Computed values

## intermetallic CaMgAgY (F-43m), +1.2% axial strain in the [110] direction
rMS-RPBEl results
near-Fermi-level density of states (DOS, window half-width ≈ 0.2 eV): 0.798 states/eV per atom
Fermi-surface average of vF: 4.321 10⁵ m/s
total energy per atom referenced to zero strain: 0.608 meV/atom
uniaxial stress (tension positive): 0.622 GPa